Computed values

Formula  Case  Method  Local spin population from Voronoi analysis [electrons]  Spin-up minus spin-down s occupation in the atom's PAW sphere [electrons]  Local p-channel spin population (PAW-sphere projection) [electrons]  Atomic d spin population ρd (PAW sphere) [electrons]
Si  Au(Si)–C(Si) complex, charge 0, spin 1/2, about Cs symmetry, nucleus: Si with 4 Si at 2.35 to 2.38 Å, 7.63 Å from the atom with the most spin, mean of 2 alike  HSE06  0.016  0.001  0.006  0.001